First-principles data

amorphous In-Ga-Zn oxide (In:Ga:Zn = 1:1:2), O atom (bonded to 2 Ga and 1 Zn; to 2 Ga without the defect; 3.68 Å from the defect) at interstitial H (charge +1; as a hydroxyl; nearest metals Ga at 2.5 Å, In at 2.7 Å, Zn at 2.7 Å, Zn at 2.7 Å and Zn at 2.9 Å)
functional: r²SCAN
remark: such values missed their lab check; a learned potential made the glass
¹⁷O C_Q: 5.63 MHz
electric field gradient asymmetry parameter: 0.57